Task: estimate the ωB97M-V//ωB97X-D3(BJ) result for gaseous VCl (name: vanadium monochloride) (remark: not checked against measurements; not a one-electron transition, so may not be a spectrum's first strong band).
Answer: IE_v 7.48 eV

Q: What does r2SCAN-D4//ωB97X-D3(BJ) give for gaseous TaF3(OH) (name: trifluoro(hydroxo)tantalum) (remark: not checked against measurements)?
A: The IE_v is 8.39 eV, the adiabatic IP is 6.92 eV, the electron affinity (vertical) is 0.62 eV, the adiabatic electron affinity (AEA) is 1.27 eV and the anion VDE is 1.95 eV.

Task: estimate the PBE0-D3(BJ)//ωB97X-D3(BJ) result for gaseous Ta(SiCl3)Cl4 (name: tetrachloro(trichlorosilyl)tantalum) (remark: not checked against measurements).
Answer: IE_v 9.43 eV, adiabatic IP (cation undergoes rearrangement) 8.27 eV, electron affinity (vertical) 2.25 eV, adiabatic electron affinity including structural rearrangement of the anion 2.89 eV and vertical electron detachment energy of the rearranged anion 3.44 eV

Task: estimate the CCSD(T)//ωB97X-D3(BJ) result for gaseous Ir(allyl)(CO) (name: (allyl)(carbonyl)iridium) (remark: not checked against measurements).
Answer: IE_v 7.76 eV, adiabatic IP 7.57 eV, electron affinity (vertical) 1.04 eV, adiabatic electron affinity (AEA) 1.25 eV and anion VDE 1.36 eV

Q: What does r2SCAN-D4//ωB97X-D3(BJ) give for gaseous Zr(OH)4 (name: tetrahydroxozirconium) (remark: not checked against measurements)?
A: The IE_v is 10.05 eV and the adiabatic IP is 9.94 eV.

Task: estimate the ωB97M-V//ωB97X-D3(BJ) result for gaseous Co(SiH3) (name: (silyl)cobalt) (remark: not checked against measurements).
Answer: IE_v 7.90 eV and adiabatic IP 7.71 eV

Task: estimate the r2SCAN-D4//ωB97X-D3(BJ) result for gaseous In(iPr-fmd)2 (name: bis(N,N'-diisopropylformamidinato)indium) (remark: not checked against measurements).
Answer: IE_v 6.24 eV, adiabatic IP 5.06 eV, electron affinity (vertical) 0.84 eV, adiabatic electron affinity including structural rearrangement of the anion 1.85 eV and vertical electron detachment energy of the rearranged anion 2.75 eV

Task: estimate the PBE0-D3(BJ)//ωB97X-D3(BJ) result for gaseous GaMe(OEt) (name: ethoxo(methyl)gallium) (remark: not checked against measurements).
Answer: IE_v 7.52 eV, adiabatic IP 6.42 eV, electron affinity (vertical) 0.94 eV, adiabatic electron affinity (AEA) 1.38 eV and anion VDE 1.65 eV

Q: What does ωB97M-V//ωB97X-D3(BJ) give for gaseous TiF(NMe2) (name: (dimethylamido)fluorotitanium) (remark: not checked against measurements)?
A: The IE_v is 6.64 eV, the adiabatic IP is 6.50 eV, the electron affinity (vertical) is 0.53 eV, the adiabatic electron affinity (AEA) is 0.65 eV and the anion VDE is 0.67 eV.

Task: estimate the ωB97M-V//ωB97X-D3(BJ) result for gaseous TaF5(py) (name: pentafluoro(pyridine)tantalum) (remark: not checked against measurements).
Answer: IE_v 10.71 eV, adiabatic IP 10.28 eV, electron affinity (vertical) 0.66 eV, adiabatic electron affinity (AEA) 1.27 eV and anion VDE 1.81 eV

Q: What does r2SCAN-D4//ωB97X-D3(BJ) give for gaseous TiF3 (name: titanium trifluoride)?
A: The IE_v is 9.41 eV.

Task: estimate the B2GP-PLYP-D3(BJ)//ωB97X-D3(BJ) result for gaseous PCl2(OSiMe3) (name: dichloro(trimethylsiloxy)phosphine) (remark: not checked against measurements).
Answer: IE_v 9.72 eV, adiabatic IP 8.76 eV, adiabatic electron affinity (AEA) 0.94 eV and anion VDE 3.12 eV

Task: estimate the PBE0-D3(BJ)//ωB97X-D3(BJ) result for gaseous SnCl3(OSiH3) (name: trichloro(siloxo)tin) (remark: not checked against measurements).
Answer: IE_v 11.00 eV, electron affinity (vertical) 1.19 eV, adiabatic electron affinity (AEA) 2.45 eV and anion VDE 3.75 eV

Task: estimate the B2GP-PLYP-D3(BJ)//ωB97X-D3(BJ) result for gaseous TaF5(AsH3) (name: (arsine)pentafluorotantalum) (remark: not checked against measurements).
Answer: IE_v 11.72 eV, adiabatic ionization energy (AIE) with the cation as a loose complex of fragments 9.71 eV, electron affinity (vertical) 0.04 eV, adiabatic electron affinity (AEA) 0.77 eV and anion VDE 1.55 eV

Task: estimate the B2GP-PLYP-D3(BJ)//ωB97X-D3(BJ) result for gaseous MoF5(NH2) (name: amidopentafluoromolybdenum) (remark: not checked against measurements).
Answer: IE_v 11.66 eV, adiabatic IP 10.33 eV, electron affinity (vertical) 2.64 eV, adiabatic electron affinity (AEA) 3.45 eV and anion VDE 3.77 eV

Task: estimate the PBE0-D3(BJ)//ωB97X-D3(BJ) result for gaseous SiH(SiH3)2 (name: hydridobis(silyl)silicon) (remark: not checked against measurements).
Answer: IE_v 8.05 eV, electron affinity (vertical) 1.36 eV, adiabatic electron affinity (AEA) 2.09 eV and anion VDE 2.81 eV

Task: estimate the PBE0-D3(BJ)//ωB97X-D3(BJ) result for gaseous SbO2Br (name: bromodioxoantimony) (remark: not checked against measurements).
Answer: IE_v 11.04 eV, adiabatic IP 10.56 eV, electron affinity (vertical) 2.10 eV, adiabatic electron affinity (AEA) 3.48 eV and anion VDE 4.12 eV

Q: What does B2GP-PLYP-D3(BJ)//ωB97X-D3(BJ) give for gaseous MoCpMe (name: (cyclopentadienyl)(methyl)molybdenum) (remark: not checked against measurements)?
A: The IE_v is 6.39 eV, the adiabatic IP is 6.18 eV, the adiabatic electron affinity (AEA) is 0.64 eV and the anion VDE is 0.91 eV.

Q: What does B2GP-PLYP-D3(BJ)//ωB97X-D3(BJ) give for gaseous Mg(OH)(OEt) (name: ethoxo(hydroxo)magnesium) (remark: not checked against measurements)?
A: The IE_v is 9.64 eV, the adiabatic IP is 9.14 eV, the adiabatic electron affinity (AEA) is 0.32 eV and the anion VDE is 1.09 eV.

Q: What does ωB97M-V//ωB97X-D3(BJ) give for gaseous GeEtCl3 (name: trichloro(ethyl)germane) (remark: not checked against measurements)?
A: The IE_v is 11.01 eV, the adiabatic IP is 10.14 eV, the adiabatic electron affinity (AEA) is 1.26 eV and the anion VDE is 3.11 eV.

Task: estimate the r2SCAN-D4//ωB97X-D3(BJ) result for gaseous Mo(OAc)2 (name: bis(acetato)molybdenum) (remark: not checked against measurements).
Answer: IE_v 8.07 eV, adiabatic IP 7.13 eV and electron affinity (vertical) 0.19 eV

Q: What does ωB97M-V//ωB97X-D3(BJ) give for gaseous LaBr2 (name: lanthanum dibromide)?
A: The IE_v is 5.95 eV.

Q: What does PBE0-D3(BJ)//ωB97X-D3(BJ) give for gaseous WO(NMe2)2 (name: bis(dimethylamido)oxotungsten) (remark: not checked against measurements)?
A: The IE_v is 6.27 eV, the adiabatic IP is 6.23 eV, the adiabatic electron affinity (AEA) is 0.29 eV and the anion VDE is 0.93 eV.

Task: estimate the PBE0-D3(BJ)//ωB97X-D3(BJ) result for gaseous Mo(acac) (name: (acetylacetonato)molybdenum) (remark: not checked against measurements; a ground state's spin is unsure).
Answer: IE_v 5.75 eV, adiabatic IP 5.30 eV, electron affinity (vertical) 0.54 eV, adiabatic electron affinity (AEA) 0.90 eV and anion VDE 1.00 eV